DFT results

We ran r²SCAN+U on W₄O₄(PO₄)₅ (space group Cc) and found that its energy separation between the spin-up and spin-down valence band maxima is 1.92 eV and its E_CBM(opposite spin) − E_CBM is 0.02 eV.

We ran r²SCAN on NaCuMgF6 (space group P312) and found that its principal component of the electric field gradient at the sodium site is -0.21 ×10²¹ V/m², its asymmetry parameter of the electric field gradient at Na is 0.00, its size of the Na NMR quadrupolar coupling C_Q is 0.528 MHz, its maximum sodium nuclear quadrupole resonance (NQR) frequency is 0.264 MHz, its principal component of the electric field gradient at the copper site is -0.116 ×10²¹ V/m² and its asymmetry parameter of the electric field gradient at Cu is 0.00.

We ran r²SCAN on Sc8PdZn2 (space group C2/m) and found that its 44 component of the elastic stiffness tensor in Voigt notation is 49.1 GPa, its 55 component of the elastic stiffness tensor in Voigt notation is 11.7 GPa, its 66 component of the elastic stiffness tensor in Voigt notation is 44.1 GPa, its 15 component of the elastic stiffness tensor in Voigt notation is -4.8 GPa, its 25 component of the elastic stiffness tensor in Voigt notation is -0.2 GPa and its 35 component of the elastic stiffness tensor in Voigt notation is -1.8 GPa.

We ran HSE06 on Rb₃KNp₂Te₆ (space group C2/m) and found that its theoretical minimum direct energy gap is 1.04 eV.